Computed values

HSE06 run on SnGa2MgAs4 (#121) finished: shear modulus (VRH average) = 34.11 GPa, VRH Young's modulus = 86.58 GPa, elastic stiffness c11 = 91.28 GPa, elastic stiffness c12 = 47.03 GPa, elastic stiffness c13 = 47.00 GPa, elastic stiffness c33 = 97.94 GPa
r2SCAN run on PdPt5 (#123), (110) surface plane, 7.8 Å film finished: E_surf = 1.98 J m-2
HSE06 run on CdZn4O5 (Imm2), As substituting for O (next to 2 Cd and 2 Zn), 1 in 15 finished: calculated widest gap in the density of states around EF = 0.987 eV, calculated HOMO-LUMO gap = 0.987 eV
LAK run on Sr4GeS5 (I4), neutral S vacancy (5-fold site), 40-atom cell, from the pure elements (remark: doubtful: it includes the strain energy of another functional's geometry) finished: energy of formation = 3.99 eV